First-principles data

Q: What does r2SCAN+rVV10 give for the band of the Si-H stretch of SiH bonded to three Si (one mode per cell) at the reacting site before the step Si-H* + Hf(NEtMe)4 → Si-NEtMe* + HfH(NEtMe)3 on Si(100)-(2×1):H with one H bonded to each Si of every dimer (A_cell = 1.2 nm²) (remark: not checked against measurements; this method's intensities are noisy on Si and Ge, and weak ones by twofold or more)?
A: The infrared intensity per cell for polarization perpendicular to the surface is 17 km/mol.